free-standing (010) slab of polar orthorhombic (Pca21) Hf0.5Zr0.5O2 with 6 cation layers, polar axis c, Hf and Zr in alternate planes, 2×1 cell, bare, doped with 2 N for O and 1 O vacancy per 53 Å² cell, dopants in the outermost cation layer | r2SCAN on r2SCAN+rVV10 geometries (remark: not checked against measurements) | E_sol (NH3 in, H2O out) 2.662 eV per N | dopant-induced shift in the vacuum-level step ΔE_vac (dopant side minus far side) -0.67 eV
monoclinic ZrO2 in P21/c, Al on Zr's site next to C on O's site, charge +3, on the O site with 3 Zr at 2.05 to 2.16 Å, atom: C with 2 O at 1.27 to 1.32 Å and 1 Al at 1.94 Å, part of the defect | DFT-r2SCAN | ground-state partial charge on carbon from Bader analysis 1.05 e